DFT results

## BiCuZrS₄ (space group Imma, #74), free holes
r2SCAN + spin-orbit coupling results
remark: The undoped crystal's own electrons and holes change the coefficient by 10 μV/K or more up to 10¹⁹ per cm³ at 600 K and up to 10²⁰ at 900 K, and the second set's often at heavier doping and lower temperature too. Those values, of which some even have their sign reversed, hang on the gap, and on giving electrons and holes the same relaxation time. r2SCAN usually makes a gap too narrow. HSE06 gives these bands a gap of 0.87 eV
Seebeck coefficient at 600 K and a carrier concentration of 1e+18 cm⁻³: 147 μV/K
Seebeck coefficient at 600 K and a carrier concentration of 1e+19 cm⁻³: 386 μV/K
Seebeck coefficient at 600 K and a carrier concentration of 1e+20 cm⁻³: 218 μV/K
Seebeck coefficient at 600 K and a carrier concentration of 1e+21 cm⁻³: 80 μV/K